Simulation summary

| Crystal | System | Theory | Remark | Initial-state In 1s core-level shift (CLS) from the mean In binding energy in the defect-free film [eV] | Initial-state ΔBE(In 1s) vs. the same atom without the defect [eV] |
|---|---|---|---|---|---|
| amorphous InGaZnO4 | In atom (bonded to 4 O; 2.61 Å from the defect) at interstitial H (charge +1; as a hydroxyl; nearest metals In at 2.4 Å, Zn at 2.5 Å, Zn at 2.6 Å, In at 2.6 Å and Ga at 2.7 Å) | r2SCAN meta-GGA | not checked against measurements; a learned potential made the glass; without the cell's charged background, about 0.2 eV higher per unit of positive charge; with the core hole its sign may differ | -0.05 | 0.10 |